{"formula": "interstitial nitrogen in an m-HfO₂(001) stack contacted on both sides by TiN(111) electrodes", "case": "separation of 1.4 Å from the electrode's top atomic plane facing interface 1, areal concentration 6.3×10¹³ cm⁻²", "xc": "DFT-r2SCAN", "remark": "one site in one model; not checked against measurements", "formation energy at the Fermi energy of the electrode, using the N₂ molecule as the chemical potential reference [eV]": -3.24}